Ba2Zn2SiPb in P-6m2 was studied in LAK (remark: doubtful: it includes the strain energy of another functional's geometry), where its heat of formation equals -0.39 eV per atom. Within HSE06, SrAu₂Sn₂ in I4/mmm, #139 (remark: doubtful: it includes the strain energy of another functional's geometry) is found to have a heat of formation of -0.51 eV per atom.